formula	system	functional	result
transition state 2 for Sn-N bond breaking by aqueous H3PO4 in the oxidized Sn-nitride surface model cluster SnF3-NHSn(OH)3	3 further explicit waters, etchant at 1 mol/L, a path on which the metal first binds the new group; at this point: Sn-N breaks	B3LYP-D4/C-PCM	length of the Sn–N bond to the leaving group 2.956 Å; absolute value of the imaginary frequency 93 cm^-1
the gas-phase ligand exchange SnCl2 + Al(N(CH3)2)3 → Sn(N(CH3)2)Cl + Al(N(CH3)2)2Cl	-	ωB97X-D3(BJ)	Sn-N bond length in the first product (bond formed by the reaction) 2.01 Å; Mayer bond order of the first product's new tin–nitrogen bond 1.04; first product's Hirshfeld charge on tin 0.40 e; d(Al–Cl) of the new bond in the second product 2.10 Å; MBO(Al–Cl) for the new bond in the second product 1.13; Hirshfeld charge of the aluminum atom in the second product 0.57 e